Simulation summary

Within r2SCAN meta-GGA, Ba4Zr3TiO12 (#107) is found to have a m_e* in the ab plane of 0.67 mₑ and an electron m* (∥ c) of 1.7 mₑ.